DFT results

When Hf3Nb3Pt2 (Pmm2) (-3% uniaxial strain along [010]) is calculated with HSE, the theoretical band gap is 0.00 eV.

When orthorhombic Pb4N2Se (Cmcm) is calculated with HSE, the theoretical band gap is 0.00 eV.

We ran LDA on monoclinic Ta2Pd4Cu3 (C2/m) and found that its theoretical band gap is 0.00 eV.

We ran HSE on Rh2GaAs (Pmc21) and found that its theoretical band gap is 0.00 eV.

When LiGaMn2O6 (R3) (spins alternating (0001) planes) is calculated with GGA-PBEsol, the theoretical band gap is 0.96 eV.

We ran r²SCAN on orthorhombic NiGe2 (Cmce) (biaxially strained by -1% in the (010) plane) and found that its theoretical band gap is 0.00 eV.

We ran GGA-PBEsol on rhombohedral Na3InCl6 (R3) and found that its theoretical band gap is 3.66 eV.

We ran N12 on triclinic C18H12AuS12 (P-1) and found that its theoretical band gap is 0.00 eV.

When TiNbSi2As2 (P4mm) is calculated with HSE, the theoretical band gap is 0.00 eV.

We ran HSE12s on cubic W2MoNi (Fm-3m) and found that its theoretical band gap is 0.00 eV.

We ran LDA on monoclinic C7H5Sb (Pc) and found that its theoretical band gap is 1.32 eV.

We ran GGA-PBEsol on monoclinic Sr3Zn4Si2 (C2/m) and found that its theoretical band gap is 0.00 eV.